DFT results

- FeIr2Sn3 [Cmmm]: MACE-MPA-0 (machine-learned potential) ΔH_f -0.1 eV/atom
- GeHf2N4 [I-42d, #122]: DFT-PBEsol (remark: doubtful: it includes the strain energy of another functional's geometry) ΔH_f -1.2 eV/atom
- trigonal GeSb2Te4: PET-MAD-S 1.6 (machine-learned potential) (remark: doubtful: it includes the strain energy of another functional's geometry) ΔH_f -0.1 eV/atom; vs measured: formation enthalpy -79.14 kJ/mol (layered tetradymite-like, 298 K, silver-saturated, extrapolated from 455-505 K, EMF of galvanic cells)
- Pb2ZrTiO6 [Amm2, #38]: DFT-PBEsol ΔH_f -2.4 eV/atom
- SrF2 [Pnma]: PET-MAD-S 1.6+D3(BJ) (machine-learned potential) ΔH_f -4.3 eV/atom; vs measured: SrF2 (Fm-3m): formation enthalpy -1215 kJ/mol (298 K)
- Ta2CrSi6 [C222, #21]: PET-OMat-S (machine-learned potential) ΔH_f -0.4 eV/atom
- In3P2As [P3m1, #156]: PET-OMat-S (machine-learned potential) ΔH_f -0.2 eV/atom
- Fe2Pt3AuNi2 [Pmm2, #25]: DFT-PBEsol ΔH_f -0.1 eV/atom
- Al2PSb [P-4m2, #115]: PBE+D3 ΔH_f -0.3 eV/atom
- Hf2VN3 [P-3m1, #164]: DFT-PBE ΔH_f -1.6 eV/atom
- Ca3Hf3Sn2C2 [P-4m2, #115]: WC (remark: doubtful: it includes the strain energy of another functional's geometry) ΔH_f -0.4 eV/atom
- TiMoC [P3m1, #156]: DFT-PBE ΔH_f -0.5 eV/atom
- Co4InAlB4 [Cmmm]: LAK (remark: doubtful: it includes the strain energy of another functional's geometry) ΔH_f 0.0 eV/atom
- YSc4GaN6 [P4mm, #99]: MACE-MPA-0 (machine-learned potential) ΔH_f -1.5 eV/atom
- ZrPtS4 [P2/m, #10]: DFT (LDA) (remark: doubtful: it includes the strain energy of another functional's geometry) ΔH_f -1.0 eV/atom
- NbMo3SSe7 [P3m1, #156]: PBE+D3(BJ) ΔH_f -0.8 eV/atom
- Ta4Ge3C [P-43m, #215]: DFT (LDA) ΔH_f 0.7 eV/atom
- Ta2Si4C5Ge [P3m1, #156]: PET-MAD-S 1.6 (machine-learned potential) (remark: doubtful: it includes the strain energy of another functional's geometry) ΔH_f -0.1 eV/atom
- Ni3Sn3In [Cm]: DFT (r2SCAN) (remark: doubtful: it includes the strain energy of another functional's geometry) ΔH_f -0.2 eV/atom
- In4B2P3Sb3 [P3m1, #156]: DFT-PBEsol ΔH_f 0.1 eV/atom
- ReMoS2Se2 [P3m1, #156]: PBE+D3(BJ) ΔH_f -0.5 eV/atom
- Ta3Cr3Ga2 [Pmm2]: PET-OMat-S (machine-learned potential) ΔH_f 0.0 eV/atom
- Cr4GaTlC2 [P-6m2, #187]: DFT (r2SCAN) (remark: doubtful: it includes the strain energy of another functional's geometry) ΔH_f 0.2 eV/atom
- Al5GaSb6 [P31m, #157]: PET-MAD-S 1.6 (machine-learned potential) ΔH_f -0.2 eV/atom